crystal  case  method  remark  result
SnS-type monolayer of SnGeTe2 (Ge and Te above, Sn and Te below)  polar initial guess, then relaxed  PBEsol with spin-orbit coupling  not checked against measurements  valence band maximum relative to the vacuum above, at 0.78 of the way from Γ to X -4.233 eV; conduction band minimum at 0.84 of the way along Γ–Y relative to the top vacuum level -3.638 eV
6-layer stack of BN in Ab Bc Ab Bc Ca Bc stacking  stacking sequence read from the bottom up, capital letters denote anions  r2SCAN+rVV10  not checked against measurements  E_v(K) vs. top-surface vacuum level -5.967 eV; proportion of the valence-band-edge state localised in layer 1 from the bottom 98 %; proportion of the valence-band-edge state localised in layer 2 from the bottom 0.00 %; proportion of the valence-band-edge state localised in layer 3 from the bottom 2 %; proportion of the valence-band-edge state localised in layer 4 from the bottom 0.00 %; proportion of the valence-band-edge state localised in layer 5 from the bottom 0.00 %
monolayer CuBiP2Se6 in the CuInP2S6 structure  polar-start relaxation, P pointing up  r²SCAN  not checked against measurements  E_v vs. top-surface vacuum level -5.711 eV; conduction band minimum relative to the top vacuum level -4.011 eV
α-In2Se3-type Ga2SeTe2 QL, atomic order Se-Ga-Te-Ga-Te (bottom first)  polar start, lower cation fourfold and upper cation sixfold coordinated, relaxed  r2SCAN+rVV10  not checked against measurements; rough, as the gap is nearly or fully closed; the polar form is unstable; another form is lower than the polar one  VBM vs. upper vacuum level (at 0.26 of Γ→M) -5.104 eV; energy of the conduction band bottom at the zone centre with the top-side vacuum level set to zero -5.181 eV
single layer of NbOI2-structured TaOBrI with Br and I alternating on the bridging sites and the metal atoms paired across Br  polar initial guess, then relaxed  LDA  not checked against measurements; it has no polar well  E_v vs. top-surface vacuum level -5.446 eV; conduction band minimum relative to the top vacuum level -4.661 eV
a parallel bilayer of CdI2-type ZnBr2 on ZrS2 in AbC AbC stacking  sites lettered from the bottom, anions in capitals, strained to a common lattice  optB86b-vdW  not checked against measurements  E_v vs. top-surface vacuum level -6.524 eV; conduction band minimum relative to the top vacuum level -5.326 eV
one monolayer of Pb2STe in the SnS structure type, oriented with Pb,S above and Pb,Te below  polar initial guess, then relaxed  r²SCAN  not checked against measurements  E_v vs. top-surface vacuum level -4.303 eV; conduction band minimum relative to the top vacuum level -2.932 eV
α-In2Se3-type In2SeTe2 QL, atomic order Se-In-Te-In-Te (bottom first)  top-tetrahedral reversed form strained to the lattice of the bottom-tetrahedral polar form  r²SCAN  not checked against measurements  E_v vs. top-surface vacuum level -4.794 eV; conduction band minimum relative to the top vacuum level -3.825 eV
a bilayer of BiTeBr (Br-Bi-Te from the bottom) on BiTeBr (Te-Bi-Br from the bottom) in AbC AbC stacking  sites lettered from the bottom, anions in capitals  rev-vdW-DF2  not checked against measurements  E_v vs. top-surface vacuum level -5.854 eV; conduction band minimum relative to the top vacuum level -4.327 eV
antiparallel bilayer of GaSe-type AlTe in AbbA BaaB stacking  stacking sequence read from the bottom up, capital letters denote anions  r2SCAN+rVV10  not checked against measurements  valence band maximum with respect to the top-side vacuum level, at 0.12 of the Γ→K distance -5.253 eV; proportion of the valence-band-edge state localised in layer 1 from the bottom 50 %; proportion of the valence-band-edge state localised in layer 2 from the bottom 50 %; E_CBM(K) − E_vac (top side) -3.645 eV; layer-resolved CBM weight (layer 1, numbered bottom to top) 50 %; layer-resolved CBM weight (layer 2, numbered bottom to top) 50 %
bilayer of GaSe-type Ga2SSe (Se-Ga-Ga-S from the bottom) on GaSe in AbbA CaaC stacking  stacking order: bottom → top, anions: uppercase, in-plane lattices: strained to match  rev-vdW-DF2  not checked against measurements  E_v vs. top-surface vacuum level -5.976 eV; conduction band minimum relative to the top vacuum level -4.498 eV
monolayer CuBiP2S6 in the CuInP2S6 structure  polar-start relaxation, P pointing up  HSE06 on r2SCAN+rVV10 geometries  not checked against measurements  VBM vs. upper vacuum level (at 0.47 of Γ→M) -6.474 eV; E_CBM(K) − E_vac (top side) -3.544 eV
6-layer MoS2 stacked AbA BcB CaC BcB CaC BcB from bottom to top  stacking sequence read from the bottom up, capital letters denote anions  LDA  not checked against measurements  E_v vs. top-surface vacuum level -5.356 eV; conduction band minimum relative to the top vacuum level -4.582 eV
bilayer of GaSe-type GaInTe2 (Te-In-Ga-Te from the bottom) on GaSe-type GaInTe2 (Te-Ga-In-Te from the bottom) in AbbA CbbC stacking  stacking sequence read from the bottom up, capital letters denote anions  rev-vdW-DF2  not checked against measurements  E_v vs. top-surface vacuum level -5.120 eV; conduction band minimum relative to the top vacuum level -4.347 eV
a parallel bilayer of CdCl2 on ZrSe2 in AbC BcA stacking  sites lettered from the bottom, anions in capitals, strained to a common lattice  rev-vdW-DF2  not checked against measurements  E_v vs. top-surface vacuum level -5.770 eV; conduction band minimum relative to the top vacuum level -5.296 eV
bilayer of GaSe-type GaInS2 (S-Ga-In-S from the bottom) in AbbA BccB stacking  stacking sequence read from the bottom up, capital letters denote anions  r2SCAN+rVV10  not checked against measurements  valence band maximum with respect to the top-side vacuum level, at 0.21 of the Γ→K distance -6.666 eV; proportion of the valence-band-edge state localised in layer 1 from the bottom 24 %; proportion of the valence-band-edge state localised in layer 2 from the bottom 76 %; energy of the conduction band bottom at the zone centre with the top-side vacuum level set to zero -4.799 eV; layer-resolved CBM weight (layer 1, numbered bottom to top) 85 %; layer-resolved CBM weight (layer 2, numbered bottom to top) 15 %
single-layer AlInSSe2 with the α-In2Se3 structure, layer sequence Se–Al–S–In–Se from the bottom  polar start, lower cation fourfold and upper cation sixfold coordinated, relaxed  r2SCAN+rVV10  not checked against measurements  VBM at Γ relative to the vacuum level above -6.467 eV; energy of the conduction band bottom at the zone centre with the top-side vacuum level set to zero -4.814 eV
bilayer of WSiGeN4 (N-Si-N-W-N-Ge-N from the bottom) on WSiGeN4 (N-Ge-N-W-N-Si-N from the bottom) in AbBcBbA CbBaBbC stacking  stacking sequence read from the bottom up, capital letters denote anions  rev-vdW-DF2 with spin-orbit coupling  not checked against measurements  VBM at Γ relative to the vacuum level above -5.705 eV; proportion of the valence-band-edge state localised in layer 1 from the bottom 50 %; proportion of the valence-band-edge state localised in layer 2 from the bottom 50 %; E_CBM(K) − E_vac (top side) -4.087 eV; layer-resolved CBM weight (layer 1, numbered bottom to top) 50 %; layer-resolved CBM weight (layer 2, numbered bottom to top) 50 %
a parallel bilayer of MgCl2 on SnS2 in AbC AbC stacking  sites lettered from the bottom, anions in capitals, strained to a common lattice  LDA  not checked against measurements  E_v vs. top-surface vacuum level -6.697 eV; conduction band minimum relative to the top vacuum level -5.227 eV
2L WSSe (SWSe–SeWS, AbA BcB stacking)  ε_biaxial = -4%, registry given bottom first, anions in caps  r2SCAN+rVV10  not checked against measurements  E_v(K) vs. top-surface vacuum level -5.902 eV; proportion of the valence-band-edge state localised in layer 1 from the bottom 1 %; proportion of the valence-band-edge state localised in layer 2 from the bottom 99 %; conduction band minimum at 0.53 of the way along Γ–K relative to the top vacuum level -4.338 eV; layer-resolved CBM weight (layer 1, numbered bottom to top) 54 %; layer-resolved CBM weight (layer 2, numbered bottom to top) 46 %
a bilayer of ZrSSe (S-Zr-Se from the bottom) in AbC AbC stacking  sites lettered from the bottom, anions in capitals  LDA  not checked against measurements  E_v vs. top-surface vacuum level -5.925 eV; conduction band minimum relative to the top vacuum level -5.543 eV
a CuInP2S6-type monolayer of AgGaP2S6  relaxed from a polar start  r2SCAN+rVV10  not checked against measurements; it has no polar well  E_v(K) vs. top-surface vacuum level -6.038 eV; energy of the conduction band bottom at the zone centre with the top-side vacuum level set to zero -4.331 eV
2L MoSSe (SeMoS–SMoSe, AbA BcB stacking)  at 4 GPa vertical pressure, sites listed from the bottom up, capitals for anions  LDA  not checked against measurements  E_v vs. top-surface vacuum level -4.483 eV; conduction band minimum relative to the top vacuum level -4.037 eV
an α-In2Se3-type monolayer of Al2Se2Te (Se-Al-Te-Al-Se from the bottom)  relaxed from a polar start, fourfold metal below and sixfold above  PBEsol  not checked against measurements; another form is lower than the polar one  E_v vs. top-surface vacuum level -5.449 eV; conduction band minimum relative to the top vacuum level -4.974 eV
6L WS2 (AbA/BcB/CaC/AbA/CaC/BcB)  stacking sequence read from the bottom up, capital letters denote anions  rev-vdW-DF2 with spin-orbit coupling  not checked against measurements  VBM at Γ relative to the vacuum level above -5.265 eV; proportion of the valence-band-edge state localised in layer 1 from the bottom 1 %; proportion of the valence-band-edge state localised in layer 2 from the bottom 7 %; proportion of the valence-band-edge state localised in layer 3 from the bottom 26 %; proportion of the valence-band-edge state localised in layer 4 from the bottom 41 %; proportion of the valence-band-edge state localised in layer 5 from the bottom 22 %
an α-In2Se3-type monolayer of AlInSe3 (Se-Al-Se-In-Se from the bottom)  the polar form is the one with its fourfold metal below, in the reversed form with its fourfold metal above, on the polar form's lattice  HSE06 on r2SCAN+rVV10 geometries  not checked against measurements  VBM vs. upper vacuum level (at 0.33 of Γ→M) -5.732 eV; energy of the conduction band bottom at the zone centre with the top-side vacuum level set to zero -3.554 eV
an SnS-type monolayer of SiSe  relaxed from a polar start  PBEsol with spin-orbit coupling  not checked against measurements; another form is lower than the polar one  valence band maximum relative to the vacuum above, at 0.75 of the way from Γ to X -3.892 eV; conduction band minimum at 0.80 of the way along Γ–Y relative to the top vacuum level -3.560 eV
bilayer of α-In2Se3-type In2Te3 (fourfold side down) in AbBcA BcCaB stacking  stacking sequence read from the bottom up, capital letters denote anions  HSE06 on r2SCAN+rVV10 geometries  not checked against measurements; a layer's own planes slip at some shifts, so it may keep its form only by symmetry  VBM vs. upper vacuum level (at 0.29 of Γ→M) -5.967 eV; proportion of the valence-band-edge state localised in layer 1 from the bottom 0.00 %; proportion of the valence-band-edge state localised in layer 2 from the bottom 100 %; energy of the conduction band bottom at the zone centre with the top-side vacuum level set to zero -5.611 eV; layer-resolved CBM weight (layer 1, numbered bottom to top) 90 %; layer-resolved CBM weight (layer 2, numbered bottom to top) 10 %
a 4-layer stack of GaSe in AbbA BccB CbbC AccA stacking  sites lettered from the bottom, anions in capitals  r2SCAN+rVV10  not checked against measurements  valence band maximum with respect to the top-side vacuum level, at 0.07 of the Γ→K distance -5.487 eV; proportion of the valence-band-edge state localised in layer 1 from the bottom 14 %; proportion of the valence-band-edge state localised in layer 2 from the bottom 36 %; proportion of the valence-band-edge state localised in layer 3 from the bottom 36 %; proportion of the valence-band-edge state localised in layer 4 from the bottom 14 %; energy of the conduction band bottom at the zone centre with the top-side vacuum level set to zero -3.771 eV
a parallel bilayer of GaSe-type InTe in AbbA BccB stacking  sites lettered from the bottom, anions in capitals  LDA  not checked against measurements  E_v vs. top-surface vacuum level -5.188 eV; conduction band minimum relative to the top vacuum level -4.231 eV
2L MgBr2 with parallel AbC BcA stacking  stacking sequence read from the bottom up, capital letters denote anions  LDA  not checked against measurements  E_v vs. top-surface vacuum level -7.416 eV; conduction band minimum relative to the top vacuum level -2.828 eV
GaSe-type Ga2SeTe bilayer in AbbA CbbC stacking with the layers facing each other through their Te planes, each layer Te-Ga-Ga-Se from the interface outward  stacking sequence read from the bottom up, capital letters denote anions  HSE06 on r2SCAN+rVV10 geometries  not checked against measurements  valence band maximum with respect to the top-side vacuum level, at 0.19 of the Γ→K distance -5.845 eV; proportion of the valence-band-edge state localised in layer 1 from the bottom 50 %; proportion of the valence-band-edge state localised in layer 2 from the bottom 50 %; energy of the conduction band bottom at the zone centre with the top-side vacuum level set to zero -3.962 eV; layer-resolved CBM weight (layer 1, numbered bottom to top) 50 %; layer-resolved CBM weight (layer 2, numbered bottom to top) 50 %